Simulation summary

r2SCAN+D3(BJ) gives a 2D form of monoclinic Pt3TeS5 in Cm, no. 8 (1L) a mean NN distance of 2.409 angstrom, a vertical distance between the top and bottom atoms of 2.913 angstrom, an a-axis lattice constant of 3.588 angstrom and a b-axis length of 18.65 angstrom.

r²SCAN predicts that the (110) surface plane of tetragonal Sn2GaSb in I-42d, no. 122 (d_slab = 6.7 Å) has a mean NN distance of 2.724 angstrom, a film thickness measured between the outermost atomic centers of 5.403 angstrom and a minimum interatomic distance of 2.652 angstrom.

r²SCAN predicts that the (10-11) surface plane of 4H-Ag in P63/mmc, no. 194 (d_slab = 11.4 Å) has a mean NN distance of 2.855 angstrom, a film thickness measured between the outermost atomic centers of 9.907 angstrom and a minimum interatomic distance of 2.834 angstrom.

HSE06+D3 predicts that a 2D form of α-MgCl2 in R-3m, no. 166 (N = 2 layers) has a mean NN distance of 2.500 angstrom, a vertical distance between the top and bottom atoms of 8.753 angstrom and an average interlayer spacing of 6.027 angstrom.

r²SCAN gives the (100) surface plane of tetragonal CuNiRhTa in I-4m2, no. 119 (d_slab = 5.7 Å) a mean NN distance of 2.559 angstrom, a film thickness measured between the outermost atomic centers of 3.869 angstrom and a minimum interatomic distance of 2.508 angstrom.

PBEsol predicts that a (110) film of NbPdZn2 (about 8 Å thick (on the ordered crystal's own axes), with W for the outermost Nb) has a mean NN distance of 2.606 angstrom, a vertical distance between the top and bottom atoms of 6.234 angstrom and a substituent–host nearest-neighbor distance in the film of 2.630 angstrom.

r²SCAN gives the (100) surface plane of tetragonal PdCoSi in P4/nmm, no. 129 (d_slab = 14.0 Å) a mean NN distance of 2.293 angstrom, a film thickness measured between the outermost atomic centers of 12.59 angstrom and a minimum interatomic distance of 2.214 angstrom.

PBEsol gives the (100) surface of BaTiRhP2 in I-4m2 (7.9 Å film) a mean NN distance of 2.529 angstrom, a film thickness measured between the outermost atomic centers of 6.310 angstrom and a minimum interatomic distance of 2.255 angstrom.